Simulation summary

Calculations on the etch step (*O)3Si(OH) + HCl(g) → (*O)2SiCl(OH) + *OH (HCl breaking the Si-O back bond) on amorphous SiO<sub>2</sub> surface with 1.4 free OH/nm² (at the Si that starts bonded to O at 1.62, O at 1.64, O at 1.64 and O at 1.66 Å, whose 1.66 Å bond breaks, 1.45 nm² cell) with transition-state theory on HSE06-D3(BJ)//r²SCAN+rVV10 with a ωB97M-V cluster correction (remark: r2SCAN+rVV10 missed its lab check on barriers; one patch of a glass that a learned potential made; one site of one small amorphous model; other bonds change too; the surface is metastable, as it has a lower form) yield a decadic logarithm of the barrier-crossing frequency per vacant site in s⁻¹ from the gas at 1 Torr and 25 °C of -13.2, a decadic logarithm of the barrier-crossing frequency per vacant site in s⁻¹ from the gas at 1 Torr and 250 °C of -6.7, a decadic logarithm of the barrier-crossing frequency per vacant site in s⁻¹ from the gas at 1 Torr and 600 °C of -3.2, a log10 of the rate constant in s⁻¹ for reaction from the adsorbed state at 25 °C of -9.5, a log10 of the rate constant in s⁻¹ for reaction from the adsorbed state at 250 °C of -0.3 and a log10 of the rate constant in s⁻¹ for reaction from the adsorbed state at 600 °C of 4.6. With transition-state theory on r²SCAN+rVV10, we obtain for the etch step (*Si)SiF3 + H2O(g) → *SiH + SiF3(OH)(g) (H2O breaking the last Si-Si back bond; once the site has reacted with 2 HF) on Si(111) with a full layer of H, one on each top Si atom (1.15 nm² cell) (remark: this method missed its lab check on barriers; a lower path may exist) a common logarithm of the reaction frequency per free site in s⁻¹ at 25 °C, gas supplied at 1 Torr of -19.8, a common logarithm of the reaction frequency per free site in s⁻¹ at 250 °C, gas supplied at 1 Torr of -10.3, a common logarithm of the reaction frequency per free site in s⁻¹ at 600 °C, gas supplied at 1 Torr of -5.2, a log10 of the rate constant (s⁻¹) from the adsorbed state at 25 °C of -13.7 and a log10 of the rate constant (s⁻¹) from the adsorbed state at 250 °C of -3.2.